First-principles data

| Compound | Theory | Result |
|---|---|---|
| Fm-3m BaTe(100) on R-3m RbErO2(0001) | r2SCAN+rVV10 | W_sep 0.16 J m-2; shortest nearest-neighbour distance across the interface 3.83 angstrom; interfacial dipole 1.10 eV |
| Cu3Sn(001) (Pmmn) on ScS(100) (Fm-3m) | r2SCAN+rVV10 | W_sep 1.08 J m-2; shortest nearest-neighbour distance across the interface 2.78 angstrom; Φ(film) − Φ(substrate) 1.86 eV |